Simulation summary

3C-silicon carbide (F-43m), Cu(Si) defect, lowest-energy configuration for each charge state / HSE06 (remark: the spin is unsure; not checked against measurements) / formation energy change ΔE_form at the VBM for defect charge -1 and a -1.5% hydrostatic change in cell volume: 84 meV / formation energy change ΔE_form at the VBM for defect charge -1 and a +1.5% hydrostatic change in cell volume: -84 meV / change in defect formation energy at -2% biaxial strain in the (001) plane, most favorable orientation, charge state -1, Fermi level at the VBM: -102 meV / change in defect formation energy at +2% biaxial strain in the (001) plane, most favorable orientation, charge state -1, Fermi level at the VBM: -391 meV / ΔE_form (-1% strain, uniaxial stress ∥ [110], q = -1, E_F at VBM, most stable orientation): -63 meV
beta-silicon nitride (P6₃/m), Crᵢ defect / DD-RSH-CAM (remark: a lower state may be missing; this method missed its lab check on levels) / ZPL (e⁻ capture at q = +2): 4.26 eV / reorganization energy for electron capture by the q = +2 defect: 0.93 eV / average vibrational quantum for electron capture by a centre of charge +2: 76 meV / classical activation energy for non-radiative electron capture by a centre of charge +2: 2.99 eV / peak emission energy E_em for electron capture at charge +2 (if radiative): 3.33 eV / emission FWHM at 300 K for electron capture in charge state +2: 0.66 eV
α-cristobalite SiO2(101) with 4.9 single silanols per nm², etch step (*O)3Si(OCH3) + HCl(g) → (*O)2SiCl(OCH3) + *OH (HCl breaking the Si-O back bond), 1.63 nm² cell / r2SCAN+rVV10 (remark: not checked against measurements) / reactant adsorption energy (negative if bound): -0.50 eV / energy of reaction (infinitely separated reactants to product): 0.82 eV / energy change on forming the product from the separated reactants at the most favourable site identified: 0.05 eV
3R-molybdenum disulfide, Bᵢ defect / HSE06 (remark: a lower state may be missing; this method missed its lab check) / most positive stable charge state: 1 e / lowest value of q among the stable charge states: -1 e
ReAl₁₂ (Im-3), r2SCAN-relaxed structure / HSE06 + Boltzmann transport with a constant mean free path (remark: not checked against measurements) / orbital MR (B ⊥ I, Bλ = 100 T nm, three-axis average): 1.9 % / orbital MR (B ⊥ I, Bλ = 1000 T nm, three-axis average): 31 % / ordinary (orbital) longitudinal magnetoresistance averaged over three axes at a field–mean-free-path product of 100 T nm: 1.2 % / ordinary (orbital) longitudinal magnetoresistance averaged over three axes at a field–mean-free-path product of 1000 T nm: 31 %
a-Al₂O₃ (7.2 OH/nm²), surface O atom (bonded to 3 Al; accepting an H bond from O; 2.9 Å below the adsorbate-free surface's top heavy atom) beside reacted SiCl2 (turned into Cl2HOSi (with OH from the slab, on Al)), coverage 0.90 × 10¹⁴ cm⁻² / r2SCAN on r2SCAN+rVV10 geometries (remark: one small patch, and a learned potential made the glass; the surface is metastable, as it has a lower form; other products may be lower) / ground-state q_Bader(O): -1.63 e / O Bader charge (core-hole state, incl. hole charge): -0.94 e
adsorbed CH₃CH on β-phase Mo₂N(001) with a mixed Mo–N termination / r2SCAN+rVV10//rev-vdW-DF2 (remark: the same calculation in rev-vdW-DF2 missed its lab check) / formation energy relative to CH₄(g) and H₂(g): 1.20 eV
AlH2(acac) adsorbed on Al-terminated RuAl(100), acac: acetylacetonate / rev-vdW-DF2 (remark: this method missed its lab check on binding energies) / ΔG_ads (harmonic approximation, 200 °C, 10 Pa): -1.34 eV / ΔG_ads (harmonic approximation, 300 °C, 10 Pa): -1.00 eV / ΔG_ads (harmonic approximation, 400 °C, 10 Pa): -0.67 eV
YPtAl (Pnma), r2SCAN structure, axes b < a < c / r2SCAN + SOC / (ρ₀λ)_a, constant mean free path: 18.3 ×10⁻¹⁶ Ω m² / product of bulk resistivity and electron mean free path for current along b, with constant mean free path: 17.4 ×10⁻¹⁶ Ω m² / resistivity–mean free path product for transport along c, constant-λ approximation: 36.7 ×10⁻¹⁶ Ω m² / ρλ product (constant mean free path, from the direction-averaged conductivity): 21.5 ×10⁻¹⁶ Ω m²
monoclinic zirconia, Cr(Zr) defect, lowest-energy configuration for each charge state / r²SCAN (remark: the supercell may bias an open shell's anisotropy; not checked against measurements) / lowest of the three principal elastic dipole components, charge -1, Fermi level pinned to the VBM (positive = lattice dilation): -10.7 eV / intermediate principal value of the force dipole tensor (elastic dipole, positive for dilation of the crystal) in the -1 charge state, E_F at the valence band top: -2.9 eV / largest elastic dipole eigenvalue at charge -1, Fermi energy at the valence-band maximum (positive if the lattice expands): 1.1 eV
O-site-doped In₂O₃ (Ia-3) with [Cl]/([Cl] + [O]) = 2.08% (9.5×10²⁰ cm⁻³), periodic charge-neutral doping, pristine r2SCAN lattice constants, SOC not included / LAK on r2SCAN geometries (remark: the same calculation in HSE06 missed its lab check) / Moss–Burstein shift from rigid-band filling of the pure host to the same electron concentration: 1.184 eV / optical effective mass of the undoped host in the rigid-band approximation at the same electron concentration: 0.392 m_0 / unscreened intraband plasma energy ħω_p of the dopant-free host with the Fermi level rigidly shifted to the same electron density: 1.83 eV
initially clean Cu(100) after adsorption of 1.0 O atoms per nm², surface area of 1.01 nm² per cell / rev-vdW-DF2//r2SCAN+rVV10 (remark: r2SCAN+rVV10 missed its lab check on level shifts) / E_vac − E_F: 4.86 eV / work function shift with respect to the unmodified surface: 0.10 eV
Al(NMe2)3 adsorbed on Si(100)-(2×1), with one OH and one H on each dimer, and every OH on the same side of the row, coverage 0.85 per nm², intact / rev-vdW-DF2//r2SCAN+rVV10 (remark: not checked against measurements; counts from the monomer, though the vapour can be largely dimers; at best metastable, as a reacted form is lower in r2SCAN+rVV10) / ΔE_ads (negative means binding): -1.42 eV
glassy InGaZnO₄, 12 non-hydroxyl O atoms (those within 4 Å of the defect) at interstitial H (charge -1; as a hydroxyl; nearest metals Ga at 2.2 Å, Ga at 2.5 Å, Ga at 2.7 Å, Zn at 2.8 Å and In at 3.0 Å) / r²SCAN (remark: not checked against measurements; a learned potential made the glass; metals trap two of the electrons, and in HSE06 such forms are almost never as stable as charge +1; includes a lasting rearrangement of the glass; without the cell's charged background, about 0.2 eV higher per unit of positive charge) / initial-state contribution to the mean oxygen 1s binding-energy shift from the same atoms in the absence of the defect: -0.40 eV
aqueous cleavage of the In-O bond of In(OH)2(H2O)-OZn(OH)(H2O)2 (a cluster model of an oxide of In, Ga, Zn or Sn, such as IGZO or ITO) by HCl, microsolvated by 3 additional H2O, c(preassociated etchant) = 1 mol/L, entering ligand first adds to the metal center / B3LYP-D4/C-PCM (remark: this method missed its lab check; the metal has fewer neighbors than in many solids, so may react far more easily than its film; the metal may hold too few waters; ωB97M-V's barriers on metals are below measured ones; forms with a further bridge, which can be much lower, were left out) / rise in G at 25 °C evaluated between the same two points as the ωB97M-V barrier: 21.5 kJ/mol
Co(CH₂CHCH₂)(CO)(ads) → Co(CH₂CHCH₂)(ads) + CO(ads) on mixed-terminated (Co/Si) CoSi(100) / rev-vdW-DF2 / breaking Co-C bond distance at the TS: 2.37 Å / abs(ν_imag) at the TS, rigid slab: 121 cm⁻¹ / net charge on the adsorbate at the saddle point (Bader partitioning): -0.46 e / ZPE correction to the forward barrier: 0.03 eV
gaseous tetrakis(diethylamido)titanium (Ti(NEt2)4), C atom (bonded to 3 H and C; one of 8 alike), isolated molecule / HSE06 ΔSCF on r2SCAN+rVV10 geometries / binding energy E_b of the carbon 1s level with respect to the vacuum level on a scale anchored to one measured peak: 289.96 eV / C 1s core-level shift with respect to C bound to 4 H atoms in gaseous CH₄: -0.88 eV
reaction Rh(CH3CH(CH2)CH3)F3* → Rh(CH3CH(CH2)CH3)F2* + F* on Al/Rh-terminated RhAl(110) / rev-vdW-DF2 (remark: this method missed its lab check) / activation energy (E_a) relative to the adsorbed reactant state: 0.35 eV
monoclinic HfO2 (P21/c), S on O's site, charge +1, spin 1/2, on the O site with 3 Hf at a mean 2.08 Å, about C1 symmetry, nucleus: O with 4 Hf at 2.13 to 2.29 Å, 2.92 Å from the atom with the most spin / r2SCAN on HSE06 geometries (remark: this charge is never the stable one; in a test radical the isotropic part was over 25% off the all-electron value) / ¹⁷O hyperfine coupling (A_xx + A_yy + A_zz)/3: -7.17 MHz / uniaxial hyperfine constant b of the oxygen-17 nucleus (A∥ = a + 2b): -2.69 MHz
gas-phase reaction TaFCl4 → TaFCl3 + Cl / a collision-limit estimate on CCSD(T)//PBE0-D3(BJ) (remark: not checked against measurements) / log10 of the upper limit to the high-pressure-limit rate constant (s⁻¹) at 200 °C: -22.8 / log10 of the upper limit to the high-pressure-limit rate constant (s⁻¹) at 300 °C: -15.7 / log10 of the upper limit to the high-pressure-limit rate constant (s⁻¹) at 400 °C: -10.8
gas-phase dissociative ionization e⁻ + Zn(CH2Ph)Cl → ZnCl + CH2Ph⁺ + 2 e⁻ / PBE0-D3(BJ)//ωB97X-D3(BJ) (remark: not checked against measurements) / thermochemical onset at 0 K: 9.79 eV
4-layer WS₂ slab with the stacking sequence AbA BcB CbC BaB, site letters run upward through the stack, cations lowercase and anions uppercase / optB86b-vdW (remark: not checked against measurements) / fixed lattice constant (a = a_monolayer): 3.168 Å / interlayer E_bind (per interface): 25.16 meV/Å² / out-of-plane potential difference (top minus bottom, in vacuum): -115.2 mV / perpendicular 2D polarization P_⊥ (positive from bottom to top): -1.020 pC/m
bixbyite indium oxide / r2SCAN + Boltzmann transport (3- and 4-phonon and isotope scattering) (remark: not checked against measurements) / k_L (T = 200 K): 23.5 W m⁻¹ K⁻¹ / k_L (T = 300 K): 13.4 W m⁻¹ K⁻¹ / k_L (T = 400 K): 9.65 W m⁻¹ K⁻¹ / k_L (T = 600 K): 6.34 W m⁻¹ K⁻¹ [lab value: thermal conductivity 13.09 W/(m K) (cubic, single crystal, 298 K)]
amorphous oxide with a metal composition of In:Ga:Zn = 1:1:2, O atom (bonded to 1 In, 1 Ga and 2 Zn; 3.61 Å from the defect) at interstitial H (charge -1; as a hydroxyl; nearest metals Zn at 2.6 Å, Zn at 2.6 Å, Ga at 2.6 Å, Ga at 2.6 Å and In at 2.9 Å) / LAK on r2SCAN geometries (remark: such values missed their lab check; a learned potential made the glass; metals trap two of the electrons, and in HSE06 such forms are almost never as stable as charge +1; includes a lasting rearrangement of the glass) / ¹⁷O quadrupole coupling C_Q (eQV_zz/h): 3.81 MHz